DFT results

We ran HISS on a Ga dangling bond with two As and one O back-bond near the Al$_{2}$O$_{3}$/Ga-terminated GaAs(001) interface (0.8 Å into the GaAs from interface 1, the upper cation-terminated (001) face of GaAs against Al2O3, total charge +1, reaction: Ga-H + H on an anion → bare Ga + H2) (remark: one path at one site in one model; not checked against measurements) and found that its energy of the initial configuration referenced to the lone neutral dangling bond, a free H$_{2}$ molecule and a hole at the GaAs VBM is -1.86 eV, its saddle-point energy referenced to the lone neutral dangling bond, a free H$_{2}$ molecule and a hole at the GaAs VBM is -1.01 eV and its final-state energy relative to the isolated neutral dangling bond, gas-phase H$_{2}$ and a hole at the GaAs VBM is -1.03 eV.